low-density a-InGaZnO4 (ρ = 4.75 g/cm³), O atom (bonded to 1 Ga and 2 Zn; 3.29 Å from the defect) at an O vacancy holding one H (charge +1; as H on metal; the missing O was bonded to 1 In and 3 Zn; nearest metals Zn at 1.9 Å, In at 1.9 Å, Zn at 2.0 Å, Zn at 3.1 Å and Zn at 3.2 Å) by DFT-r2SCAN (remark: such values missed their lab check; a learned potential made the glass) -> C_Q (e²qQ/h) of ¹⁷O 4.75 MHz, asymmetry ηQ of the quadrupole coupling tensor 0.55